DFT results

When Ni2Hf2Ti3O12 (space group Pc) is calculated with r2SCAN+U, the incompressibility is 193 GPa.
Measurements on TiB2 (P6/mmm) find a shear modulus of 263 GPa (isotropic average) and a Young's modulus of 550 GPa (ceramic, hot-pressed). When AlB2-type TiB₂ (space group P6/mmm, no. 191) is calculated with r²SCAN, the shear modulus G is 266.5 GPa and the tensile modulus is 596 GPa.
We ran DD-r2SCANH with spin-orbit coupling on Ga₃VO₇ (space group R3m, no. 160) and found that its calculated E_gap is 6.11 eV.
We ran r2SCAN+rVV10 on LaBiSbO6 (space group P-31c) and found that its calculated E_gap is 0.00 eV.
When the (10-14) La₂Rh₃Ge surface (space group R-3m, no. 166) is calculated with GGA-PBEsol, the specific surface energy is 1.46 J m⁻².
When Mn4O7 (space group P-1) is calculated with r2SCAN+U, the ρ is 4.94 g/cm3 and the signed distance to the hull of all other phases (positive above) is 20 meV per atom.
We ran spin-polarised G0W0@HSE06 (with r2SCAN+U's spin-orbit coupling added) on Cu₂ScO₄ (space group C2/c, no. 15) and found that its conduction band edge spin splitting (HSE06+G0W0 with SOC) is 0.00 eV, its Eg (HSE06+G0W0+SOC) is 2.35 eV and its separation between the CBM and the lowest empty d state in spin-orbit-corrected one-shot GW starting from HSE06 is 0.00 eV.
We ran r²SCAN on MnFeCo (space group Cmcm) and found that its formation energy is -0.07 eV atom⁻¹.
When Sc₆Ga₂B (space group Fm-3m, no. 225) is calculated with r²SCAN, the ρ is 3.83 g/cm3, the signed distance to the hull of all other phases (positive above) is 70 meV per atom, the E_coh is 4.45 eV atom⁻¹ and the DOS at EF is 0.63 per eV per atom.
When HfWN₃ (space group Pnma, no. 62) is calculated with r²SCAN, the calculated E_gap is 0.00 eV.
When MnCo₈ (space group I4/mmm, no. 139) is calculated with r²SCAN, the calculated E_gap is 0.00 eV.
We ran r²SCAN on Hf₃In₂Ga (space group Pbcm, no. 57) and found that its mean atomic volume is 20.6 Å^3/atom.